Relaxed structures from a DFT study of these cases:
- the Cu-Cu pair (Cu on Mo's site) in Mo (Im-3m); 108-site supercell
- Cu on Mo's site in Mo (Im-3m); 108-site supercell

They can include metastable forms, forms that only their symmetry keeps from distorting, and reference structures, such as a clean host or a free molecule. Many lattices were held, and may come from another functional. Learned potentials proposed many of the starting structures, and made any amorphous part.

A supercell with Cu in place of Mo and Cu in place of Mo (2 Cu and 106 Mo atoms), relaxed in r2SCAN:
108
Lattice="0 -9.4647 -9.4647 9.4647 -9.4647 0 -9.4647 -9.4647 0" pbc="T T T"
Mo -6.255 -22.086 -9.463
Mo 3.143 -22.085 -9.464
Mo -3.153 -18.984 -9.463
Mo -6.309 -18.931 -9.461
Mo 0 -18.928 -9.463
Mo 3.156 -18.931 -9.46
Mo 6.311 -18.917 -9.464
Mo 3.154 -15.775 -9.463
Cu -3.134 -22.105 -9.444
Mo 1.523 -23.66 -7.889
Cu -1.599 -23.641 -7.908
Mo -4.731 -20.508 -7.871
Mo -1.564 -20.537 -7.874
Mo 1.579 -20.507 -7.889
Mo 4.731 -20.506 -7.886
Mo -7.888 -17.351 -7.891
Mo -4.733 -17.354 -7.887
Mo -1.579 -17.364 -7.888
Mo 1.576 -17.35 -7.892
Mo 4.732 -17.353 -7.889
Mo 7.885 -17.297 -7.889
Mo -4.747 -14.197 -7.888
Mo -1.577 -14.197 -7.887
Mo 1.59 -14.196 -7.888
Mo 4.762 -14.21 -7.874
Mo -1.578 -11.027 -7.888
Mo 1.579 -11.042 -7.887
Mo -3.168 -22.071 -6.34
Mo -0.002 -22.068 -6.311
Mo -3.153 -18.928 -6.31
Mo -0.002 -18.93 -6.311
Mo 3.153 -18.928 -6.307
Mo -6.313 -15.774 -6.31
Mo -3.156 -15.775 -6.309
Mo 0.003 -15.777 -6.307
Mo 3.156 -15.773 -6.311
Mo 6.293 -15.773 -6.311
Mo -6.312 -12.619 -6.309
Mo -3.155 -12.62 -6.295
Mo 0.001 -12.619 -6.309
Mo 3.154 -12.622 -6.31
Mo -3.155 -9.463 -6.309
Mo 0 -9.462 -6.31
Mo 3.151 -9.461 -6.312
Mo 0.001 -6.311 -6.309
Mo 7.885 -14.195 -4.787
Mo -1.579 -20.507 -4.731
Mo 1.581 -20.509 -4.729
Mo -4.735 -17.354 -4.73
Mo -1.582 -17.35 -4.734
Mo 1.581 -17.356 -4.728
Mo 4.734 -17.356 -4.729
Mo -7.888 -14.193 -4.733
Mo -4.733 -14.197 -4.73
Mo -1.579 -14.196 -4.72
Mo 1.576 -14.193 -4.734
Mo 4.732 -14.195 -4.731
Mo -4.732 -11.042 -4.729
Mo -1.577 -11.042 -4.73
Mo 1.579 -11.039 -4.73
Mo 4.734 -11.044 -4.733
Mo -1.581 -7.886 -4.733
Mo 1.57 -7.88 -4.74
Mo 0.003 -18.928 -3.157
Mo -3.153 -15.775 -3.156
Mo -0.002 -15.773 -3.154
Mo 3.153 -15.778 -3.157
Mo -9.464 -12.619 -3.157
Mo -6.309 -12.623 -3.154
Mo 0 -12.622 -3.156
Mo 3.156 -12.624 -3.153
Mo 6.311 -12.621 -3.167
Mo -3.151 -9.466 -3.154
Mo -0.002 -9.461 -3.158
Mo 3.151 -9.461 -3.159
Mo 6.314 -9.466 -3.153
Mo -3.155 -6.31 -3.157
Mo 0 -6.309 -3.158
Mo 3.151 -6.308 -3.158
Mo -3.153 -12.622 -3.1
Mo -6.303 -9.472 -3.148
Mo -1.579 -17.353 -1.578
Mo 1.581 -17.356 -1.576
Mo -4.731 -14.213 -1.576
Mo 1.579 -14.195 -1.578
Mo 4.731 -14.198 -1.578
Mo -7.884 -11.042 -1.577
Mo -4.734 -11.041 -1.579
Mo -1.561 -11.044 -1.576
Mo 1.577 -11.044 -1.576
Mo 4.73 -11.039 -1.58
Mo 7.888 -11.041 -1.578
Mo -4.732 -7.89 -1.577
Mo -1.577 -7.889 -1.578
Mo 1.579 -7.889 -1.581
Mo 4.734 -7.887 -1.576
Mo -1.578 -4.732 -1.592
Mo 1.579 -4.732 -1.578
Mo -1.564 -14.21 -1.547
Mo -0.002 -15.773 -0.016
Mo -3.168 -15.744 -0.013
Mo -0.03 -12.606 -0.013
Mo -9.464 -9.463 0
Mo -6.312 -6.31 0
Mo -3.155 -6.325 0
Mo 0.001 -6.311 -0.001
Mo -3.155 -3.155 0
Mo 0.015 -3.155 0

A supercell with Cu in place of Mo and Cu in place of Mo (2 Cu and 106 Mo atoms), relaxed in r2SCAN:
108
Lattice="0 -9.4647 -9.4647 9.4647 -9.4647 0 -9.4647 -9.4647 0" pbc="T T T"
Mo 1.521 -23.662 -7.885
Mo -1.577 -20.563 -7.885
Mo -4.729 -20.51 -7.892
Mo 1.574 -20.51 -7.892
Mo 4.729 -20.503 -7.886
Mo -4.736 -17.356 -7.886
Mo -1.577 -17.368 -7.889
Mo 1.581 -17.356 -7.886
Mo -7.89 -17.349 -7.892
Mo 4.735 -17.349 -7.892
Mo 7.887 -17.296 -7.885
Mo -4.748 -14.197 -7.889
Mo -1.577 -14.197 -7.878
Mo 1.593 -14.197 -7.889
Mo 4.789 -14.197 -7.885
Mo -1.577 -11.026 -7.889
Mo 1.581 -11.038 -7.886
Cu -1.577 -23.662 -7.843
Mo 0.012 -22.072 -6.294
Mo -6.31 -18.929 -6.314
Mo -3.151 -18.93 -6.311
Mo -0.003 -18.93 -6.311
Mo 3.155 -18.929 -6.314
Mo -6.311 -15.771 -6.311
Mo -3.155 -15.775 -6.313
Mo 0 -15.775 -6.313
Mo 3.156 -15.771 -6.311
Mo 6.298 -15.786 -6.294
Mo -6.311 -12.623 -6.311
Mo -3.155 -12.619 -6.313
Mo 0 -12.619 -6.313
Mo 3.156 -12.623 -6.311
Mo 6.298 -12.608 -6.294
Mo -3.151 -9.464 -6.311
Mo -0.003 -9.464 -6.311
Mo 0.012 -6.322 -6.294
Mo 7.887 -14.197 -4.775
Mo -1.577 -20.506 -4.729
Mo 1.58 -20.504 -4.732
Mo -4.735 -17.355 -4.732
Mo -1.577 -17.353 -4.736
Mo 1.58 -17.355 -4.732
Mo 4.73 -17.355 -4.732
Mo -7.886 -14.197 -4.729
Mo -4.734 -14.197 -4.736
Mo -1.577 -14.197 -4.69
Mo 1.579 -14.197 -4.736
Mo 4.731 -14.197 -4.729
Mo -4.735 -11.039 -4.732
Mo -1.577 -11.041 -4.736
Mo 1.58 -11.039 -4.732
Mo 4.73 -11.039 -4.732
Mo -1.577 -7.889 -4.729
Mo 1.58 -7.89 -4.732
Mo -3.151 -18.929 -3.153
Mo -0.003 -18.929 -3.153
Mo -6.309 -15.771 -3.153
Mo -3.167 -15.786 -3.171
Mo 0.012 -15.786 -3.171
Mo 3.154 -15.771 -3.153
Mo -6.309 -12.623 -3.153
Mo -3.167 -12.608 -3.171
Mo 0.012 -12.608 -3.171
Mo 3.154 -12.623 -3.153
Mo 6.31 -12.619 -3.152
Mo -6.31 -9.465 -3.151
Mo -3.151 -9.465 -3.153
Mo -0.003 -9.465 -3.153
Mo 3.155 -9.465 -3.151
Mo -3.155 -6.31 -3.152
Mo 0 -6.31 -3.152
Mo 0 -3.155 -3.152
Mo -1.577 -17.296 -1.58
Mo 1.574 -17.349 -1.573
Mo -4.676 -14.197 -1.58
Cu -1.577 -14.197 -1.622
Mo 1.521 -14.197 -1.58
Mo 4.716 -14.197 -1.576
Mo -1.577 -11.098 -1.58
Mo -7.883 -11.038 -1.579
Mo -4.729 -11.045 -1.573
Mo 1.574 -11.045 -1.573
Mo 4.729 -11.038 -1.579
Mo 7.887 -11.026 -1.576
Mo -4.736 -7.891 -1.579
Mo -1.577 -7.903 -1.576
Mo 1.581 -7.891 -1.579
Mo 4.735 -7.884 -1.573
Mo -1.577 -4.732 -1.586
Mo 1.593 -4.732 -1.576
Mo -0.002 -18.92 0
Mo -3.151 -15.771 0
Mo -0.004 -15.771 0
Mo 3.146 -15.773 0
Mo -6.3 -12.622 0
Mo -3.151 -12.624 0
Mo -0.004 -12.624 0
Mo 3.146 -12.622 0
Mo 6.306 -12.616 0
Mo -6.31 -9.465 0
Mo -3.153 -9.474 0
Mo -0.002 -9.474 0
Mo 3.155 -9.465 0
Mo 6.312 -9.455 0
Mo -3.159 -6.314 0
Mo 0.004 -6.314 0
Mo 3.164 -6.308 0
Mo 0.004 -3.151 0

A supercell with Cu in place of Mo and Cu in place of Mo (2 Cu and 106 Mo atoms), relaxed in r2SCAN:
108
Lattice="0 -9.4647 -9.4647 9.4647 -9.4647 0 -9.4647 -9.4647 0" pbc="T T T"
Mo 3.154 -18.929 -9.461
Mo -6.309 -15.774 -9.463
Mo 0.001 -15.775 -9.461
Mo -0.001 -9.466 -9.463
Cu -1.585 -23.654 -7.887
Mo 1.524 -23.66 -7.887
Mo -1.628 -20.558 -7.887
Cu -4.724 -20.515 -7.887
Mo 1.563 -20.507 -7.887
Mo 4.732 -20.506 -7.887
Mo -7.887 -17.352 -7.887
Mo -4.73 -17.405 -7.887
Mo -1.578 -17.366 -7.887
Mo 1.577 -17.352 -7.887
Mo 4.733 -17.338 -7.887
Mo 7.885 -17.299 -7.887
Mo -4.745 -14.209 -7.887
Mo -1.577 -14.198 -7.887
Mo 1.592 -14.197 -7.887
Mo 4.783 -14.146 -7.887
Mo -1.565 -11.03 -7.887
Mo 1.63 -11.044 -7.887
Mo 0.009 -22.074 -6.301
Mo -3.145 -18.92 -6.301
Mo -0.003 -18.932 -6.31
Mo 3.154 -18.929 -6.314
Mo -6.309 -15.774 -6.312
Mo -3.155 -15.775 -6.309
Mo 0.001 -15.775 -6.314
Mo 3.157 -15.772 -6.31
Mo 6.299 -15.784 -6.301
Mo -6.31 -12.62 -6.309
Mo -3.155 -12.62 -6.309
Mo 0 -12.62 -6.309
Mo 3.146 -12.63 -6.301
Mo 6.31 -12.62 -6.277
Mo -3.155 -9.465 -6.309
Mo -0.001 -9.466 -6.312
Mo 3.143 -9.452 -6.305
Mo 0.012 -6.322 -6.305
Mo 7.888 -14.198 -4.785
Mo 4.731 -11.041 -4.785
Mo -1.58 -20.509 -4.733
Mo 1.577 -20.508 -4.733
Mo -4.735 -17.352 -4.729
Mo -1.578 -17.353 -4.733
Mo 1.577 -17.352 -4.726
Mo 4.733 -17.351 -4.733
Mo -7.887 -14.2 -4.729
Mo -4.731 -14.196 -4.732
Mo -1.573 -14.201 -4.717
Mo 1.578 -14.196 -4.733
Mo 4.735 -14.194 -4.733
Mo -4.737 -11.038 -4.717
Mo -1.579 -11.044 -4.732
Mo 1.577 -11.04 -4.729
Mo -1.575 -7.887 -4.729
Mo 1.577 -7.887 -4.736
Mo 0 -22.081 -3.156
Mo -3.152 -18.93 -3.156
Mo -0.003 -18.932 -3.155
Mo -6.307 -15.772 -3.155
Mo -3.158 -15.774 -3.154
Mo -0.001 -15.773 -3.154
Mo 3.158 -15.772 -3.155
Mo 6.307 -15.774 -3.156
Mo -6.31 -12.623 -3.154
Mo -3.155 -12.62 -3.155
Mo 0 -12.616 -3.154
Mo 3.155 -12.623 -3.156
Mo 6.31 -12.62 -3.155
Mo -6.309 -9.466 -3.154
Mo -3.152 -9.465 -3.154
Mo -0.003 -9.467 -3.155
Mo 3.156 -9.466 -3.156
Mo -0.001 -6.309 -3.156
Mo -1.575 -17.352 -1.581
Mo 1.577 -17.352 -1.574
Mo -4.73 -14.194 -1.577
Mo 1.578 -14.2 -1.581
Mo 4.734 -14.196 -1.578
Mo -7.887 -11.04 -1.581
Mo -1.58 -11.045 -1.577
Mo 1.577 -11.043 -1.577
Mo 4.728 -11.038 -1.593
Mo 7.886 -11.044 -1.578
Mo -4.735 -7.887 -1.581
Mo -1.578 -7.888 -1.577
Mo 1.577 -7.887 -1.583
Mo 4.733 -7.886 -1.577
Mo -1.573 -4.737 -1.593
Mo 1.578 -4.731 -1.577
Mo -1.577 -14.198 -1.525
Mo -4.733 -11.041 -1.525
Mo 0.012 -15.787 -0.005
Mo -3.155 -12.62 -0.033
Mo 0.009 -12.609 -0.009
Mo 3.155 -12.62 0
Mo -6.322 -9.452 -0.005
Mo -3.145 -9.455 -0.009
Mo -0.003 -9.467 0
Mo 6.31 -9.465 0
Mo -3.155 -6.31 0
Mo 3.157 -6.307 0
Mo 6.299 -6.319 -0.009
Mo -3.155 -3.155 -0.001
Mo 0 -3.155 0
Mo 3.146 -3.165 -0.009
